Calculated properties

- Sc3ZnAl2(101) (space group P4/mmm, tetragonal), 12.5 Å film: N12 (remark: doubtful: it includes the strain energy of another functional's geometry) γ_surf 1.77 J m-2
- TiVMoCo(110) (space group F-43m, cubic), 4.2 Å film: MACE-MPA-0 (machine-learned potential) γ_surf 2.14 J m-2
- Pb3TeO4I2(010) (space group Amm2, orthorhombic), 8.6 Å film: r²SCAN+rVV10 γ_surf 0.70 J m-2
- CdHg2SeTe2 (space group Cmc21), (010) surface, 11.7 Å film: r²SCAN+D4 (remark: doubtful: it includes the strain energy of another functional's geometry) γ_surf 0.25 J m-2